Computed values

bare (100)-oriented copper surface, surface Cu atom (bonded to 8 Cu, and to C of the adsorbate; 0.1 Å above the adsorbate-free surface's top heavy atom; one of 2 alike) beside reacted MgCp2 (split into C5H5Mg (on Cu) and C5H5 (on Cu)), surface coverage 0.99 nm⁻² by r²SCAN on r²SCAN+rVV10 geometries (remark: other products may be lower) → Q_Bader of Cu (ground state) 0.14 e, Cu Bader charge (core-hole state, incl. hole charge) 0.62 e